According to r2SCAN+rVV10, Sc3Co6ZnIn2 (C2/m) has a density of states within about 0.4 eV of the Fermi level of 0.589 states/eV per atom. At the rVV10 level, ordered WTaS3.5Se0.5 (P3m1) shows a density of states within about 0.4 eV of the Fermi level of 0.354 states/eV per atom, a shear modulus (Hill average) of 30.77 GPa, a Young's modulus (Hill average) of 78.17 GPa, an elastic constant C11 of 195.5 GPa, an elastic constant C12 of 58.91 GPa and an elastic constant C13 of 10.60 GPa. At the LAK level, AlLaGe (I41md) shows a density of states within about 0.4 eV of the Fermi level of 0.247 states/eV per atom. At the LDA level, ScY3S4 (Pm-3m) shows a density of states within about 0.4 eV of the Fermi level of 0.499 states/eV per atom. At the r2SCAN level, ordered Sr0.5Ca0.5NiC (Fmmm) shows a density of states within about 0.4 eV of the Fermi level of 0.407 states/eV per atom, a highest zone-centre vibration of the computed cell of 794.6 cm⁻¹ and an energy of mixing from CaNiC and SrNiC in the P42/mmc structure of 11.75 meV/atom. According to HISS, W3MnB8 (Fmmm) (remark: not the ground state) has a density of states within about 0.4 eV of the Fermi level of 0.270 states/eV per atom, a spin polarisation near the Fermi level of 5.16 % and a largest spin moment on one atom of 4.119 μB. According to OFR2, VAl3Fe6Si2 (Cmmm) has a density of states within about 0.4 eV of the Fermi level of 0.730 states/eV per atom. At the LAK level, RhCr (P4/mmm) shows a density of states within about 0.4 eV of the Fermi level of 0.916 states/eV per atom. According to HSE06, CsCl-type HfCo has a density of states within about 0.4 eV of the Fermi level of 0.281 states/eV per atom, a spin polarisation near the Fermi level of 63.26 % and a largest spin moment on one atom of 1.696 μB. According to optB86b-vdW, RhMnCaAs2 (F222) has a density of states within about 0.4 eV of the Fermi level of 0.606 states/eV per atom. According to HSE06, ordered Si0.5Ge0.5C (Ama2) has a density of states within about 0.4 eV of the Fermi level of 0.191 states/eV per atom and a highest zone-centre vibration of the computed cell of 1265 cm⁻¹. At the PBEsol level, ordered Pt5Sn0.5Ge0.5 (P-1) shows a density of states within about 0.4 eV of the Fermi level of 0.806 states/eV per atom, a shear modulus (Hill average) of 37.39 GPa, a Young's modulus (Hill average) of 106.7 GPa, a Poisson's ratio (Hill average) of 0.427, a longitudinal speed of sound in a polycrystal of 3.905 km/s and a transverse speed of sound in a polycrystal of 1.393 km/s. At the PBEsol+D3(BJ) level, B1 CdSe shows a density of states within about 0.4 eV of the Fermi level of 0.291 states/eV per atom. According to LDA, RbRuO3 (R-3m) has a density of states within about 0.4 eV of the Fermi level of 0.363 states/eV per atom. At the HSE06 level, Ir3RuNi2Sc6 (C2/m) shows a density of states within about 0.4 eV of the Fermi level of 0.321 states/eV per atom and an energy of mixing from Sc2RuIr and Sc2NiIr in the P4/mmm structure of -18.23 meV/atom. According to optB88-vdW, Y2SbTe (C2/m) has a density of states within about 0.4 eV of the Fermi level of 0.433 states/eV per atom. At the BEEF-vdW level, SnHfNb2S8 (P2/m) shows a density of states within about 0.4 eV of the Fermi level of 0.462 states/eV per atom. According to r2SCAN-L, TaNbCo4B4 (Cmmm) has a density of states within about 0.4 eV of the Fermi level of 0.596 states/eV per atom. According to r2SCAN+SOC, ordered YTiSi0.5Ge0.5 (Imma) has a density of states within about 0.4 eV of the Fermi level of 0.937 states/eV per atom and an energy of mixing from YTiGe and YTiSi in the P4/nmm structure of 0.081 meV/atom. At the revTPSS level, Sn2Sc6SiTe3 (C2/m) (at 0.5 GPa) shows a density of states within about 0.4 eV of the Fermi level of 0.319 states/eV per atom. At the LDA level, Zr2VCrGe2 (Immm) shows a density of states within about 0.4 eV of the Fermi level of 0.637 states/eV per atom and a largest spin moment on one atom of 0.000 μB. According to MS1, Ti2NbIr9 (P-3m1) has a density of states within about 0.4 eV of the Fermi level of 0.579 states/eV per atom. According to LDA, Al3CuRu2 (P2/m) has a density of states within about 0.4 eV of the Fermi level of 0.317 states/eV per atom. At the PBEsol level, Ga3Y6Mg2Si (I4mm) shows a density of states within about 0.4 eV of the Fermi level of 0.672 states/eV per atom, a shear modulus (Hill average) of 28.68 GPa, a Young's modulus (Hill average) of 74.31 GPa, a highest zone-centre vibration of the computed cell of 235.8 cm⁻¹, an energy of mixing from MgY3Ga2 and MgY3Si2 in the P4/mmm structure of -2.469 meV/atom and a Poisson's ratio (Hill average) of 0.295.